According to DFT-r2SCAN, a Co-on-Cr substitution (Co(Cr)) in L12 CrPt3 (substituted fraction x = 1/8) (remark: doubtful) has a substitution energy of 0.95 eV.
According to r2SCAN+D3(BJ), a Bi-on-vanadium substitution (Bi(V)) (site 2 of 2) in ordered MoVS1.5Se2.5 (Pm) (substituted fraction x = 1/4) has a substitution energy of 4.89 eV.